DFT results

We ran DFT (PBE) on Cu$_4$KAsS$_4$ in P2$_1$, #4 and found that its lattice constant a is 6.573 Å, its lattice constant b is 6.459 Å, its lattice constant c is 9.677 Å and its cell angle β is 103.12 degrees.